## zirconium trisulfide (ZrS$_3$) in P2$_1$/m, monoclinic
rev-vdW-DF2 results
V/N: 20.7 Å³/atom

## sodium indate (NaInO$_2$) in R-3m, rhombohedral, -0.8% [1-100] uniaxial strain
DFT-HSE06 results
V/N: 12.4 Å³/atom